Simulation summary

Q: What does PBE0-D3(BJ)/SMD//B3LYP-D4 give for the aqueous-phase reaction of HF, aided by H3O⁺, with the silicon nitride model compound SiF3-NHSiH3 to break the Si–N bond (microsolvated by 3 additional H2O, c(preassociated etchant) = 1 mol/L, associative path) (remark: this method missed its lab check; the change with temperature is unreliable; rough, as its top isn't a saddle; ωB97M-V's Si-N barriers are far below those from measured etch rates)?
A: The base-10 logarithm of the per-bond Eyring rate in s⁻¹ at 80 °C and a pre-associated etchant concentration of 1 mol L⁻¹ is 5.2.

Q: What does PBE0-D3(BJ)/SMD//B3LYP-D4 give for F⁻-assisted hydrolysis of the Si–N bond in the silicon nitride cluster model Si(NHSiH3)2(OH)-NHSiH3 in aqueous solution (3 added explicit waters, c(etchant) = 1 mol/L, along the associative path) (remark: this method missed its lab check; the change with temperature is unreliable; ωB97M-V's Si-N barriers are far below those from measured etch rates)?
A: The log10 of the pseudo-first-order Eyring rate constant per bond in s⁻¹ at 80 °C and 1 mol/L etchant is -2.5.

Q: What does PBE0-D3(BJ)/SMD//B3LYP-D4 give for Ge-Si bond oxidation in an aqueous medium with HO2⁻ as the oxidant (SiGe represented by a Ge(SiH3)2F-SiH3 cluster) (3 more waters included explicitly, 1 mol dm⁻³ etchant, oxidation proceeds stepwise) (remark: this method missed its lab check; the change with temperature is unreliable; ωB97M-V's barriers for Ge and SiGe are far above those from measured etch rates)?
A: The log10 of the pseudo-first-order Eyring rate constant per bond in s⁻¹ at 80 °C and 1 mol/L etchant is 7.4.

Q: What does LC-ωPBE-D3(BJ)/SMD//B3LYP-D4 give for the aqueous cleavage of the Ga-As bond of Ga(OH)2(H2O)-AsH2 (a cluster model of GaAs) by acetic acid (3 further explicit waters, etchant at 1 mol/L, a path on which the metal first binds the new group) (remark: this method missed its lab check; the change with temperature is unreliable; a lower path may exist; the metal has fewer neighbors than in many solids, so may react far more easily than its film; the metal may hold too few waters; ωB97M-V's barriers on metals are below measured ones)?
A: The log10 of the pseudo-first-order Eyring rate constant per bond in s⁻¹ at 80 °C and 1 mol/L etchant is 0.4.

Q: What does PBE0-D3(BJ)/SMD//B3LYP-D4 give for Si–O bond cleavage in Si(OH)3-OTi(OH)3 (titanium silicate cluster model) by HF2⁻ in aqueous solution (3 added explicit waters, c(etchant) = 1 mol/L, along the associative path) (remark: this method missed its lab check; the change with temperature is unreliable; the metal has fewer neighbors than in many solids, so may react far more easily than its film; the metal may hold too few waters; forms with a further bridge, which can be much lower, were left out)?
A: The log10 of the pseudo-first-order Eyring rate constant per bond in s⁻¹ at 80 °C and 1 mol/L etchant is 4.5.

Task: estimate the LC-ωPBE-D3(BJ)/SMD//B3LYP-D4 result for the Si-C bond-breaking step in wet etching of low-k SiCOH (modeled by the SiF3-CH3 cluster) by aqueous OH⁻ (3 added explicit waters, c(etchant) = 1 mol/L, along the associative path) (remark: this method missed its lab check; the change with temperature is unreliable).
Answer: log10 of the pseudo-first-order Eyring rate constant per bond in s⁻¹ at 80 °C and 1 mol/L etchant -7.8

Task: estimate the r2SCAN-D4/SMD//B3LYP-D4 result for the hydrolysis of the Si–C bond in SiF3-CH2SiH3 (a cluster model of SiC or SiCO) by water in aqueous solution (associative route in pure H₂O, 3 explicit waters in addition to the reactants) (remark: this method missed its lab check; the change with temperature is unreliable).
Answer: log₁₀(k_TST/s⁻¹) per bond (pure H₂O, 80 °C) -8.0 and log₁₀(k_TST/s⁻¹) per bond (pure H₂O, 160 °C) -5.7

Task: estimate the LC-ωPBE-D3(BJ)/SMD//B3LYP-D4 result for the aqueous cleavage of the Ge-H bond of GeH(GeH3)F-H (a cluster model of germanium) by HF2⁻ (3 further explicit waters, etchant at 1 mol/L, direct path with no adduct) (remark: this method missed its lab check; the change with temperature is unreliable; ωB97M-V's barriers for Ge and SiGe are far above those from measured etch rates).
Answer: log10 of the pseudo-first-order Eyring rate constant per bond in s⁻¹ at 80 °C and 1 mol/L etchant -7.5

Task: estimate the r2SCAN-D4/SMD//B3LYP-D4 result for Ge-Si bond breaking by F⁻(aq) in SiGe modeled as a Ge(SiH3)3-SiH3 cluster (reactants plus 3 explicit H2O, etchant conc. 1 M, direct non-adduct route) (remark: this method missed its lab check; the change with temperature is unreliable; ωB97M-V's barriers for Ge and SiGe are far above those from measured etch rates).
Answer: log10 of the pseudo-first-order Eyring rate constant per bond in s⁻¹ at 80 °C and 1 mol/L etchant -16.0

Task: estimate the DLPNO-CCSD(T)/CBS//B3LYP-D4 plus ωB97M-V/SMD solvation result for the aqueous cleavage of the Si-C bond of Si(OH)3-CH2SiH3 (a cluster model of SiC or SiCO) by OH⁻ (no further explicit waters, etchant at 1 mol/L, associative path) (remark: this method missed its lab check; the change with temperature is unreliable; with so few waters the separated reactants lie too high, so the etchant seems too reactive).
Answer: log10 of the pseudo-first-order Eyring rate constant per bond in s⁻¹ at 80 °C and 1 mol/L etchant 0.1

Task: estimate the LC-ωPBE-D3(BJ)/SMD//B3LYP-D4 result for the aqueous cleavage of the Si-C bond of Si(OH)3-CH=CH2 (a cluster model of a low-k film, as made or after a plasma) by F⁻ (3 added explicit waters, c(etchant) = 1 mol/L, along the associative path) (remark: this method missed its lab check; the change with temperature is unreliable).
Answer: log10 of the pseudo-first-order Eyring rate constant per bond in s⁻¹ at 80 °C and 1 mol/L etchant -12.2

Q: What does ωB97M-V/C-PCM//B3LYP-D4 give for the aqueous oxidation of the Si-P bond of SiH2(OH)-PH2 (a cluster model of phosphorus-doped silicon) by H2O2 (3 more waters included explicitly, 1 mol dm⁻³ etchant, oxidation proceeds stepwise) (remark: this method missed its lab check; the change with temperature is unreliable; leaves out a competing branch in which the oxidant splits)?
A: The log10 of the pseudo-first-order Eyring rate constant per bond in s⁻¹ at 80 °C and 1 mol/L etchant is -3.8.